transition-state theory on rev-vdW-DF2//r²SCAN+rVV10 (no better than guessing on published processes) run on bare Ru(0001) surface versus a methylated amorphous SiO2 surface used to model SiOCH, with 2.8 Si-CH3 and 1.4 OH per nm², initial uptake of tricarbonyl(trimethylenemethane)ruthenium after the inhibitor 1-hexyne (100 Pa; a full layer wherever it stays), p_precursor = 10 Pa (remark: this method missed its lab check on sticking probabilities; first steps on ideal surfaces, not a film's selectivity; one patch of a glass that a learned potential made; the limits are for a further step that takes 1 s or no time; the slab may have a lower form; this approach missed its lab check on selectivity; uptake on Ru(0001) may be too low; uptake on SiOCH may be too low) finished: lower bound on log10 of the ratio of uptake rates, Ru(0001) to SiOCH, at 250 °C = -71.4, lower bound on log10 of the ratio of uptake rates, Ru(0001) to SiOCH, at 350 °C = -60.0, upper bound on log10 of the uptake-rate ratio, Ru(0001) to SiOCH, at 250 °C = -69.0, upper bound on log10 of the uptake-rate ratio, Ru(0001) to SiOCH, at 350 °C = -55.9